CsRb5O2Br2 (I4/mmm) was studied in MACE-MPA-0 (machine-learned potential), where its bulk modulus B_0 equals 19 GPa.

NaLaZn4P4 (P2/m) was studied in PET-MAD-S 1.6 (machine-learned potential), where its bulk modulus B_0 equals 66 GPa.

Within GGA-PBE, BaNbO₆Sb (P312) is found to have a bulk modulus B_0 of 83 GPa.

Within PET-OMat-S (machine-learned potential), As₄HgNa₄Zn₃ (I4̄2m) is found to have a bulk modulus B_0 of 36 GPa.